When K3PaSn2O6 in P-3m1 is calculated with r2SCAN, the VB1–VB2 splitting is 0.97 eV.